First-principles data

According to PET-OMat-S (machine-learned potential), orthorhombic W-Mo-Ru compound WMoRu₂ (Pmmm, no. 47) has a lowest optical phonon at the zone centre (negative if imaginary) of 79.84 cm⁻¹.